Be2GeSiP4 in I-4 by r²SCAN → shear modulus 73 GPa, E 175 GPa
PbMg2As2 in Pnma by r2SCAN+rVV10 → shear modulus 14 GPa, E 38 GPa
Al4FeCr in P1 by r²SCAN → shear modulus 53 GPa, E 137 GPa
2H-NbLiSe2 in P63/mmc by r²SCAN → shear modulus 50 GPa, E 122 GPa
LuVRh2SbAs in P-4m2 by r²SCAN → shear modulus 60 GPa, E 159 GPa
TiHfSc3N5 in R3m by r²SCAN → shear modulus 183 GPa, E 437 GPa
Zr6N5 in I4/mmm by r²SCAN → shear modulus 102 GPa, E 266 GPa
Sc4GeS3 in I4/mmm by r²SCAN → shear modulus 66 GPa, E 163 GPa
NaY3Se4 in Cmmm by r²SCAN → shear modulus 41 GPa, E 102 GPa
Ni2PO4F in Cc by r²SCAN → shear modulus 57 GPa, E 150 GPa
WBO4 in Amm2 by r2SCAN+U → shear modulus 120 GPa, E 297 GPa
Ta2Nb2Re3 in I4/mmm by GGA-PBEsol → shear modulus 136 GPa, E 352 GPa
Ni4Nb5P4 in I4/m by r2SCAN+rVV10 → shear modulus 122 GPa, E 312 GPa
Rb2GaAlSn4 in Cc by r²SCAN → shear modulus 28 GPa, E 67 GPa
AgCu3 in P4/nmm by r²SCAN → shear modulus 34 GPa, E 94 GPa
AlSeBr in R3m by r2SCAN+rVV10 → shear modulus 15 GPa, E 37 GPa